aluminum molybdate (R-3c), ISPIN = 1
functional: DFT-r2SCAN
E_f: -2.46 eV/atom

LaScHfO5 (C2/m)
functional: DFT-r2SCAN
mean atomic volume: 13.5 Å³/atom

Sc3GaO6 (R-3)
functional: r²SCAN+U
E_f: -3.49 eV/atom

alpha-germanium nitride, (0001) slab
functional: DFT-r2SCAN
surface energy σ: 2.11 J/m^2

Mg2HfVN4 (I-4m2), double counting: fixed, bands: pbesol, kelvin: 600
functional: PBEsol+DMFT at 600 K with a fixed double counting, paramagnetic
gap in the paramagnetic DMFT spectral function: 0.0 eV
DMFT quasiparticle mass enhancement m*/mb: 1.74
Sommerfeld constant per formula unit calculated within DMFT: 19.5 mJ/(mol K²)
maximum persistent local moment μ_loc (one Cartesian component, paramagnetic DMFT): 0.75 μ_B
maximum instantaneous local moment along a single axis (DMFT): 1.74 μ_B

zinc oxide (P63/mmc)
functional: DFT-r2SCAN
E_f: -1.49 eV/atom
measured: ZnO (P63mc): formation enthalpy -348.28 kJ/mol (298.15 K)

YRhZnSi (Pnma)
functional: DFT-r2SCAN
magnetic moment per atom: 0.00 μB per atom

Cs2TiS3 (Cmcm)
functional: rev-vdW-DF2
theoretical density: 3.71 g/cm³
energy above the lowest-energy combination of other phases: -66 meV per atom